Calculated properties

Task: estimate the r2SCAN result for LiMgSr2 in P4mm, tetragonal.
Answer: volume per atom 37.4 A^3/atom